{"compound": "ordered Fe2Se1.5S1.5", "space_group": "R32", "method": "r2SCAN meta-GGA", "density of states within about 0.4 eV of the Fermi level [states/eV per atom]": 0.766, "spin polarisation near the Fermi level [%]": -35.75, "largest spin moment on one atom [μB]": 3.146}
{"compound": "hexagonal Ni3Sn", "system": "gold dopant on a tin site (Au_{Sn}), substituted fraction x = 1/6", "method": "HISS", "density of states within about 0.4 eV of the Fermi level [states/eV per atom]": 0.460}
{"compound": "NbMoCo4", "space_group": "R-3m", "system": "neutral cobalt on the niobium site (Co_{Nb}), 36 atoms/cell", "method": "r2SCAN meta-GGA", "density of states within about 0.4 eV of the Fermi level [states/eV per atom]": 1.067, "spin polarisation near the Fermi level [%]": -25.61, "net spin moment of the cell [μB]": 48, "largest spin moment on one atom [μB]": 1.912}
{"compound": "CaNi3CuB", "space_group": "P6/mmm", "system": "Co substituting for Cu, 1 in 6", "method": "DFT (PBEsol)", "density of states within about 0.4 eV of the Fermi level [states/eV per atom]": 0.470, "spin polarisation near the Fermi level [%]": -18.21, "net spin moment of the cell [μB]": 1.573, "largest spin moment on one atom [μB]": 1.433}
{"compound": "NbMoSe4", "space_group": "Pmma", "method": "rVV10", "density of states within about 0.4 eV of the Fermi level [states/eV per atom]": 0.611, "shear modulus (Hill average) [GPa]": 24.40, "Young's modulus (Hill average) [GPa]": 62.48, "Poisson's ratio (Hill average)": 0.281}
{"compound": "Nb2MoSe2Te4", "space_group": "P3m1", "system": "bismuth dopant on a tellurium site (Bi_{Te}) (site 3 of 4), substituted fraction x = 1/16", "method": "r2SCAN+SOC", "remark": "doubtful: the cells may differ in a second way, such as a distortion that only some of them made, so their differences needn't come from the stated change", "density of states within about 0.4 eV of the Fermi level [states/eV per atom]": 0.556}
{"compound": "SrY2Sn9", "space_group": "P4/mmm", "system": "aluminum dopant on a tin site (Al_{Sn}) (site 1 of 4), substituted fraction x = 1/18", "method": "r2SCAN-L", "density of states within about 0.4 eV of the Fermi level [states/eV per atom]": 0.466}
{"compound": "α-molybdenum diboride", "method": "AM05", "density of states within about 0.4 eV of the Fermi level [states/eV per atom]": 0.497}
{"compound": "ordered Sn0.5Ge0.5", "space_group": "R3m", "system": "neutral vacant germanium site (Va_{Ge}) (site 1 of 4), 32 atoms/cell", "method": "SOGGA", "density of states within about 0.4 eV of the Fermi level [states/eV per atom]": 0.188}
{"compound": "Nb4O5", "space_group": "P4_2/nmc", "method": "r2SCAN-L", "density of states within about 0.4 eV of the Fermi level [states/eV per atom]": 0.322}
{"compound": "Au3F8", "space_group": "P2_1/c", "system": "oxygen dopant on a fluorine site (O_{F}) (site 1 of 4), 6.25% O-doped", "method": "r2SCAN meta-GGA", "remark": "doubtful: the smearing may have much effect on the result", "density of states within about 0.4 eV of the Fermi level [states/eV per atom]": 0.235}
{"compound": "Fe2Al3Si", "space_group": "Fd-3m", "system": "arsenic dopant on an aluminum site (As_{Al}), substituted fraction x = 1/12", "method": "DFT-LDA", "density of states within about 0.4 eV of the Fermi level [states/eV per atom]": 0.570}
{"compound": "Ir2RhNiAl4", "space_group": "P4mm", "system": "neutral Ni-on-Ir antisite (8-fold site), 32-atom cell", "method": "HSE06 hybrid DFT", "density of states within about 0.4 eV of the Fermi level [states/eV per atom]": 0.258}
{"compound": "Ca4YSe5", "space_group": "I4/m", "system": "phosphorus dopant on a selenium site (P_{Se}) (next to 4 Ca and 2 Y), substituted fraction x = 1/15", "method": "r2SCAN meta-GGA", "density of states within about 0.4 eV of the Fermi level [states/eV per atom]": 0.197}
{"compound": "Ca3Au8Sn3", "space_group": "P-1", "system": "neutral gold on the tin site (Au_{Sn}) (8-fold site), 28 atoms/cell", "method": "DFT-LDA", "density of states within about 0.4 eV of the Fermi level [states/eV per atom]": 0.379}
{"compound": "SnZrNb2S8", "space_group": "P3m1", "method": "DFT-LDA", "density of states within about 0.4 eV of the Fermi level [states/eV per atom]": 0.353}
{"compound": "MgCr5Se8", "space_group": "F-43m", "method": "TPSS", "remark": "doubtful: the average over energy may be far from the value at the Fermi level itself, and can even change the other way", "density of states within about 0.4 eV of the Fermi level [states/eV per atom]": 0.292}
{"compound": "B2 ruthenium monosilicide", "system": "lead dopant on a ruthenium site (Pb_{Ru}), 12.5% Pb-doped", "method": "HSE06 hybrid DFT", "density of states within about 0.4 eV of the Fermi level [states/eV per atom]": 0.381}
{"compound": "Nb2WMo8", "space_group": "C2/m", "method": "HSE06 hybrid DFT", "density of states within about 0.4 eV of the Fermi level [states/eV per atom]": 0.400}
{"compound": "Nb2VMo", "space_group": "F-43m", "system": "neutral vanadium on the niobium site (next to 4 Mo and 4 Nb), 32 atoms/cell", "method": "HSE06 hybrid DFT", "density of states within about 0.4 eV of the Fermi level [states/eV per atom]": 0.983}
{"compound": "Ag4CuIn", "space_group": "P3m1", "system": "neutral vacant indium site (Va_{In}), 24 atoms/cell", "method": "r2SCAN+SOC", "density of states within about 0.4 eV of the Fermi level [states/eV per atom]": 0.300}
{"compound": "Fe6Co4PtNi", "space_group": "Amm2", "method": "BEEF-vdW", "density of states within about 0.4 eV of the Fermi level [states/eV per atom]": 0.916, "spin polarisation near the Fermi level [%]": -65.14, "largest spin moment on one atom [μB]": 2.720}
{"compound": "Ge3C2", "space_group": "Imm2", "system": "neutral Ge vacancy (next to 2 C), 30-atom cell", "method": "DFT-LDA", "density of states within about 0.4 eV of the Fermi level [states/eV per atom]": 0.146}
{"compound": "Nb4W3", "space_group": "P1", "system": "neutral vacant tungsten site (Va_{W}) (next to 9 Nb and 5 W), 35 atoms/cell", "method": "r2SCAN meta-GGA", "density of states within about 0.4 eV of the Fermi level [states/eV per atom]": 0.806}